Calculated properties

Crystal & Space group & System & Functional & Remark & Energy of substitution [eV] \\
\hline
K$_{3}$GeSe$_{3}$ & C2/m & Pb at the Ge position ($\mathrm{Pb_{Ge}}$), 1/4 substitution & r2SCAN meta-GGA & - & 0.77 \\
Mg$_{3}$RuZn$_{8}$ & P3m1 & Cd at the Mg position ($\mathrm{Cd_{Mg}}$) (next to 1 Mg, 3 Ru and 12 Zn), 1/9 substitution & SOGGA & - & 0.65 \\
BaCaZnSe$_{3}$ & Cmcm & La at the Ba position ($\mathrm{La_{Ba}}$), 1/6 substitution & HSE06 hybrid DFT & doubtful: it includes the strain energy of another functional's geometry & 1.28 \\
Sr$_{3}$CaO$_{4}$ & Pm-3m & N at the O position ($\mathrm{N_{O}}$) (next to 6 Sr), 1/16 substitution & r2SCAN meta-GGA & - & 5.99 \\
PdNiGe & P4/nmm & Al at the Pd position ($\mathrm{Al_{Pd}}$), 1/8 substitution & DFT (PBEsol) & - & 1.58 \\
VPt3Te8 & P-3m1 & Bi substituting for Pt (site 2 of 2), 1 in 9 & SCAN+rVV10 & doubtful: it includes the strain energy of another functional's geometry & 2.28 \\
L12 NbRu$_{3}$ & - & As at the Nb position ($\mathrm{As_{Nb}}$), 1/8 substitution & r2SCAN+SOC & doubtful & 1.69 \\
tavorite LiFeSO$_{4}$F & - & Te at the S position ($\mathrm{Te_{S}}$), 1/4 substitution & r2SCAN meta-GGA & - & 2.14 \\
LiCd$_{2}$GaSe$_{4}$ & I-4 & Na at the Li position ($\mathrm{Na_{Li}}$), 1/4 substitution & r2SCAN meta-GGA & - & 0.52 \\
ZrSn$_{3}$Se$_{8}$ & P-1 & I at the Se position ($\mathrm{I_{Se}}$) (site 1 of 4), 1/16 substitution & PET-OMat-S (machine-learned potential) & doubtful: it includes the strain energy of another functional's geometry & -0.35 \\
LuPdAs & P31m & Ni at the Pd position ($\mathrm{Ni_{Pd}}$), 1/9 substitution & r2SCAN meta-GGA & - & 0.73 \\
copper germanium sulphide (Cu$_{2}$GeS$_{3}$) & Imm2 & As at the S position ($\mathrm{As_{S}}$) (next to 3 Cu and 1 Ge), 1/15 substitution & r2SCAN+D3(BJ)-ATM & doubtful: it includes the strain energy of another functional's geometry & 1.48 \\
Sn$_{3}$Ge$_{5}$SeTe$_{7}$ & P1 & Al at the Ge position ($\mathrm{Al_{Ge}}$) (site 5 of 5), 1/10 substitution & MS1 & doubtful: it includes the strain energy of another functional's geometry & -0.19 \\
RuTlF$_{6}$ & R-3 & Co at the Ru position ($\mathrm{Co_{Ru}}$), 1/4 substitution & HSE06 hybrid DFT & doubtful: it includes the strain energy of another functional's geometry & 3.19 \\
Ge13SiC2 & P1 & As substituting for Ge (site 2 of 13), 1 in 26 & r2SCAN+rVV10 & - & 0.24 \\
Ba$_{2}$Pd$_{4}$SbBi$_{3}$ & C222 & Pb at the Bi position ($\mathrm{Pb_{Bi}}$) (4-fold site), 1/9 substitution & SevenNet-l3i5 (machine-learned potential) & - & 0.12 \\
Ru$_{5}$Rh$_{2}$Al$_{7}$ & P2/m & Fe at the Rh position ($\mathrm{Fe_{Rh}}$), 1/4 substitution & r2SCAN meta-GGA & - & 1.54 \\
β-Ga2Se3 & Cc & Nb substituting for Ga (site 2 of 2), 1 in 12 & SCAN+rVV10 & doubtful: it includes the strain energy of another functional's geometry & 1.02 \\
WMoS2Te2 & P21/m & Sb substituting for Mo, 1 in 4 & rVV10 & - & 3.55 \\
Ga$_{4}$NP$_{2}$As & Cm & Si at the N position ($\mathrm{Si_{N}}$), 1/4 substitution & r2SCAN meta-GGA & - & 1.07 \\
Pd$_{2}$Ag$_{7}$ & P-62m & Cd at the Ag position ($\mathrm{Cd_{Ag}}$) (13-fold site), 1/21 substitution & r2SCAN+rVV10 & doubtful: it includes the strain energy of another functional's geometry & -0.50 \\
CaYAuGe & F-43m & Ga at the Ge position ($\mathrm{Ga_{Ge}}$), 1/8 substitution & DFT (PBEsol) & - & 0.23 \\
V$_{6}$MnIn & Pm-3 & Cu at the Mn position ($\mathrm{Cu_{Mn}}$), 1/4 substitution & PET-OMat-S (machine-learned potential) & - & 0.50 \\
indium(II) sulfide (InS) & Pnnm & Al at the S position ($\mathrm{Al_{S}}$), 1/16 substitution & HSE06 hybrid DFT & doubtful: it includes the strain energy of another functional's geometry & 4.89 \\
GdNiSb & F-43m & Cu at the Ni position ($\mathrm{Cu_{Ni}}$), 1/8 substitution & MACE-MPA-0 (machine-learned potential) & - & 0.61 \\
Sn$_{2}$Ge$_{3}$STe$_{4}$ & Cm & Ga at the Ge position ($\mathrm{Ga_{Ge}}$) (6-fold site), 1/9 substitution & r2SCAN meta-GGA & - & -0.11 \\
calcium nickel nitride (CaNiN) & P4$_{2}$/mmc & Cu at the Ni position ($\mathrm{Cu_{Ni}}$), 1/8 substitution & MS-PBEl & doubtful: it includes the strain energy of another functional's geometry & 0.31 \\
braggite PdPt$_{3}$S$_{4}$ & - & P at the S position ($\mathrm{P_{S}}$), 1/16 substitution & vdW-DF2 & doubtful: it includes the strain energy of another functional's geometry & 0.34 \\
La2NiCuGe2 & P-6m2 & Zr substituting for La, 1 in 8 & PET-MAD-S 1.6 (machine-learned potential) & - & 0.78 \\
zircon-type scandium orthovanadate & I4$_{1}$/amd & Y at the vanadium position ($\mathrm{Y_{V}}$), 1/6 substitution & HSE06 hybrid DFT & - & 3.14 \\
α-TiAu & - & W at the Au position ($\mathrm{W_{Au}}$), 1/16 substitution & r2SCAN meta-GGA & - & 2.51 \\
BaZn$_{6}$Si$_{2}$ & P4/mmm & Hg at the Zn position ($\mathrm{Hg_{Zn}}$) (12-fold site), 1/24 substitution & optPBE-vdW & doubtful: it includes the strain energy of another functional's geometry & 0.18 \\